Calculated properties

- Pd9Pt2Ag (space group P4/mmm): r2SCAN meta-GGA m(Pt) 0.40 μB
- monoclinic Li3LaCe2S6 (space group C2/m): r2SCAN meta-GGA m(Ce) 0.99 μB
- pyrochlore-type Am2Zr2O7: r2SCAN meta-GGA m(Am) 5.42 μB
- orthorhombic EuIBr (space group Pnma): r2SCAN+rVV10 m(Eu) 6.92 μB, m(I) -0.03 μB
- Am2OI3 (space group C2/m): r2SCAN+rVV10 m(O) -0.11 μB
- KBaCrO4 (space group Pnma): r2SCAN+U m(Cr) 0.77 μB
- cubic CrMnCoSi (space group F-43m): r2SCAN meta-GGA m(Cr) -2.20 μB, m(Mn) 3.22 μB, m(Co) 1.19 μB
- triclinic NaCu2CoF6 (space group P1): r2SCAN+U m(Co) 2.63 μB
- monoclinic CaLa2Co4Ga2 (space group C2/m): r2SCAN meta-GGA m(Ca) -0.05 μB, m(La) -0.11 μB
- triclinic C16H7CuN9 (space group P-1): r2SCAN+rVV10 m(Cu) 0.68 μB
- trigonal Ba2NiC2 (space group P-3m1): r2SCAN meta-GGA m(Ba) 0.10 μB, m(Ni) 0.15 μB
- monoclinic YbCu2Mo3O12 (space group P21/m): r2SCAN+U m(Yb) 0.74 μB, m(Cu) 0.49 μB